DFT results

Task: estimate the DFT (PBE) result for Sr3Ru2O5Br2 in I4/mmm.
Answer: electronic DOS in a window of about ±0.4 eV centered on the Fermi energy 0.617 states/eV per atom

Task: estimate the PBE+D3 result for NaHg3O2 in Pmma.
Answer: electronic DOS in a window of about ±0.4 eV centered on the Fermi energy 0.391 states/eV per atom

Task: estimate the WC result for RhCo in P3m1 (P3m1 ordered phase, 12% dissimilar pairs).
Answer: electronic DOS in a window of about ±0.4 eV centered on the Fermi energy 1.271 states/eV per atom, spin polarization around the Fermi energy -21.30 % and maximum local spin moment 1.741 μB

Task: estimate the DFT (PBEsol) result for Hg2Mn4Se5Te in P3m1.
Answer: electronic DOS in a window of about ±0.4 eV centered on the Fermi energy 0.325 states/eV per atom, spin polarization around the Fermi energy -66.76 % and maximum local spin moment 4.346 μB

Q: What does GFN1-xTB (tight binding) give for Ge3Si2C7 in Cm ((100)-plane biaxial strain: +2.4%)?
A: The electronic DOS in a window of about ±0.4 eV centered on the Fermi energy is 0.201 states/eV per atom.

Q: What does r²SCAN+D3(BJ)-ATM give for delta-MoN in P63mc (-1% uniaxial deformation along [0001]) (remark: doubtful: the average over energy may be far from the value at the Fermi level itself, and can even change the other way)?
A: The electronic DOS in a window of about ±0.4 eV centered on the Fermi energy is 0.356 states/eV per atom.

Task: estimate the LAK result for Ta4NbVN6 in P-6 (under 5 GPa).
Answer: electronic DOS in a window of about ±0.4 eV centered on the Fermi energy 0.143 states/eV per atom

Q: What does TPSS give for In5AlP6 in Immm?
A: The electronic DOS in a window of about ±0.4 eV centered on the Fermi energy is 0.407 states/eV per atom.

Task: estimate the WC result for Cs6Cr2O5 in Cm (+1% uniaxial strain along [100]).
Answer: electronic DOS in a window of about ±0.4 eV centered on the Fermi energy 0.352 states/eV per atom, spin polarization around the Fermi energy 27.48 % and maximum local spin moment 2.095 μB

Task: estimate the DFT (PBEsol) result for NbTi3O8 in C2/m (+2.4% (001) biaxial strain, out-of-plane dimension fixed) (remark: doubtful).
Answer: electronic DOS in a window of about ±0.4 eV centered on the Fermi energy 0.373 states/eV per atom

Q: What does DFT (PBEsol) give for Hf3Zr4C2N5 in I4mm ((001)-plane biaxial strain: +1.6%)?
A: The electronic DOS in a window of about ±0.4 eV centered on the Fermi energy is 0.269 states/eV per atom, the total energy per atom referenced to zero strain is 11.03 meV per atom and the mean in-plane normal stress in the tension-positive convention is 9.294 GPa.

Task: estimate the rev-vdW-DF2 result for pyrite-type PtBi2 in Pa-3.
Answer: electronic DOS in a window of about ±0.4 eV centered on the Fermi energy 0.407 states/eV per atom